Calculated properties

LDA run on Cs2KMoBr4Cl2 (I4/mmm) (remark: doubtful: it includes the strain energy of another functional's geometry) finished: enthalpy of mixing ΔH_mix from the Fm-3m end members Cs₂KMoBr₆ and Cs₂KMoCl₆ = 2.412 meV per atom